r²SCAN shifted to the HSE06 gap run on CdReO4Cl in C2/m, monoclinic finished: refractive index at 589 nm (along b) = 1.84, refractive index at 589 nm (at 4° from a) = 1.86, refractive index at 589 nm (nearly perpendicular to the ab plane) = 1.87
DFT-r2SCAN run on Sr2PdPt3Si4 in P-4m2, tetragonal finished: width of hyperbolic range = 0.00 eV, mean interband ε2 from 800 to 2500 nm = 40
r²SCAN+rVV10 run on YBi3 in Pmm2, orthorhombic finished: unscreened plasma energy of free electrons = 2.04 eV, least unscreened plasma energy over polarisations = 1.32 eV, lowest plasmon = 13.81 eV, plasmonic quality −ε1/ε2 at 633 nm = 0.08, sunlight absorbed by an opaque piece = 39 %, daylight through a 10 nm film = 16 %
r²SCAN shifted to the HSE06 gap run on SrPuO2Cl in P21/m, monoclinic finished: refractive index at long wavelengths = 1.91, electronic permittivity = 3.64, refractive index at 589 nm = 2.03, birefringence at long wavelengths = 0.112, birefringence at 589 nm = 0.248, onset of direct absorption at 1 per μm = 2.33 eV
DFT-r2SCAN run on Zr2Fe3Ru in P63/mmc, hexagonal finished: resistivity times mean free path along worst axis = 27.0 ×10⁻¹⁶ Ω m², spin polarisation of current = 11 %
r²SCAN+rVV10 shifted to the HSE06 gap run on TaP4S5Cl5 in P-1 finished: onset of direct absorption at 1 per μm = 2.94 eV, theoretical onset above band gap = 0.05 eV, onset of direct absorption at 10 per μm = 3.73 eV, direct absorption at 589 nm = 0.00 per μm, efficiency of an ideal solar cell 0.5 μm thick by direct absorption = 5.4 %
DFT-r2SCAN run on body-centered tetragonal lithium boron nitride finished: bulk over shear modulus = 1.62, longitudinal sound speed = 8.65 km/s, transverse sound speed = 5.03 km/s, mean sound speed = 5.58 km/s, Debye temperature = 792 K, minimum lattice thermal conductivity = 2.4 W/(m K)
r²SCAN+rVV10 run on GaAlCl4 in Pnna finished: electron mass (along c) = 0.82 m_e, electron mass (along b) = 1.5 m_e, electron mass (along a) = 2.1 m_e
r²SCAN+rVV10 run on SrAuSbSe3 in P21/m finished: permittivity at 633 nm (ε1) = 14, permittivity at 633 nm (ε2) = 6.4
DFT-r2SCAN run on Tm2Os3Ga10 in P4/mbm, tetragonal finished: states at the Fermi level per eV per atom of its element (Tm 5d) = 0.14, states at the Fermi level per eV per atom of its element (Os 5d) = 0.39, states at the Fermi level per eV per atom of its element (Ga 4s) = 0.016, states at the Fermi level per eV per atom of its element (Ga 4p) = 0.10
r²SCAN+rVV10 run on NpSn2F8 in C2/m, monoclinic finished: electrons per atom (filled shells, Np 6d) = 1.1, band centre from the valence band top (filled shells, Np 6d) = -5.53 eV, electrons per atom (filled shells, Np 5f) = 3.7, band centre from the valence band top (filled shells, Np 5f) = -0.91 eV, electrons per atom (filled shells, Sn 5s) = 1.8, band centre from the valence band top (filled shells, Sn 5s) = -3.56 eV
DFT-r2SCAN run on Y6Mg5Au in Cmmm, orthorhombic finished: plasma frequency = 2.74 eV, rms Fermi velocity = 3.09 ×10⁵ m/s, resistivity times mean free path = 21.7 ×10⁻¹⁶ Ω m², lowest plasma frequency = 2.37 eV, highest plasma frequency = 2.93 eV, resistivity times mean free path along best axis = 19.0 ×10⁻¹⁶ Ω m²
DFT-r2SCAN run on BaMgAg2 in R-3m, rhombohedral finished: colour CIELAB (L*) = 85, colour CIELAB (a*) = -1, colour CIELAB (b*) = 12, colour CIELAB (C*) = 12
DFT-r2SCAN run on TaNiCu in P-6m2 finished: formation energy = -0.1 eV per atom
r²SCAN+U run on CaPuO2(SeO3)2 in P-1, triclinic finished: energy above hull = 50 meV/atom, density = 5.11 g/cm³
r²SCAN+rVV10 run on BiInSn2S5 in Cmc21, orthorhombic finished: mean Bader basin volume (Bi) = 21.4 Å³, mean Bader basin volume (In) = 17.6 Å³, mean Bader basin volume (Sn) = 24.2 Å³, mean Bader basin volume (S) = 27.3 Å³
DFT-r2SCAN run on La2MgZn4Al3 in P-4m2 finished: electrons per atom (filled shells, Al 3p) = 2.9, band centre from the Fermi level (filled shells, Al 3p) = -2.27 eV
DFT-r2SCAN run on Ac2O2(SO4) in C2/c, monoclinic finished: hole mass (along b) = 1.6 m_e, hole mass (along c) = 2.3 m_e
DFT-r2SCAN run on ScZn3 in P63/mmc, hexagonal finished: quadrupole coupling size (Zn) = 9.44 MHz, highest NQR line (Zn) = 2.53 MHz
DFT-r2SCAN run on InTaS2 in P63/mmc finished: reflectance (450 nm) = 28 %, reflectance (550 nm) = 33 %, reflectance (633 nm) = 40 %, reflectance (650 nm) = 37 %
DFT-r2SCAN run on Ni5SnAs2 in Immm finished: formation energy = -0.2 eV per atom
r²SCAN+rVV10 run on Rb2CaSe2 in Ibam, orthorhombic finished: electron density of states mass = 0.33 m_e, effective density of conduction states at 300 K = 4.8e+18 per cm³, distance to the next conduction band = 1.36 eV, hole mass = 1.7 m_e, hole density of states mass = 2.1 m_e, effective density of valence states at 300 K = 7.7e+19 per cm³
DFT-r2SCAN run on W3CoB3 in Cmcm finished: electrons per atom (filled shells, W 5d) = 4.9, band centre from the Fermi level (filled shells, W 5d) = -4.06 eV, electrons per atom (filled shells, Co 3d) = 7.9, band centre from the Fermi level (filled shells, Co 3d) = -2.42 eV, electrons per atom (filled shells, B 2p) = 2.6, band centre from the Fermi level (filled shells, B 2p) = -5.52 eV
DFT-r2SCAN run on Sr2Cu5Al5 in Pmmm, orthorhombic finished: volume = 18 Å³ per atom
DFT-HSE06 run on Cs2SrVI6 in Fm-3m, cubic finished: theoretical least direct gap = 3.67 eV, theoretical band gap with spin-orbit coupling = 3.64 eV
r²SCAN+rVV10 run on GaCrSe3 in P21/m, monoclinic finished: electron mass within layers = 1.3 m_e, electron density of states mass = 2.3 m_e, effective density of conduction states at 300 K = 8.7e+19 per cm³, distance to the next conduction band of its spin = 0.40 eV, hole mass = 1.1 m_e, hole mass within layers = 0.72 m_e
r²SCAN+rVV10 run on BaSrCuTe3 in Cmcm, orthorhombic finished: resistivity times mean free path along worst axis = 156 ×10⁻¹⁶ Ω m²
DFT-r2SCAN run on Pt2NiAl in Cmmm finished: site moments (Pt) = 0.11 μB, site moments (Ni) = 0.72 μB
DFT-r2SCAN run on La2Mg3In4 in Cmce, orthorhombic finished: interband ε2 (0.5 eV) = 70, interband ε2 (0.75 eV) = 49, interband ε2 (1 eV) = 45, interband ε2 (1.25 eV) = 38, interband ε2 (1.5 eV) = 31, interband ε2 (2 eV) = 21
DFT-r2SCAN run on MoPd4Pt4 in I4/mmm, tetragonal finished: mean Bader charge (Mo) = 1.31 e, mean Bader charge (Pd) = -0.01 e, mean Bader charge (Pt) = -0.32 e
DFT-r2SCAN run on ScHf5Ru4 in P4/mmm, tetragonal finished: states at the Fermi level = 0.31 per eV per atom
DFT-r2SCAN run on HfTiCo2Bi2 in Pm finished: mean Bader basin volume (Hf) = 15.1 Å³, mean Bader basin volume (Ti) = 11.8 Å³, mean Bader basin volume (Co) = 16.2 Å³, mean Bader basin volume (Bi) = 26.4 Å³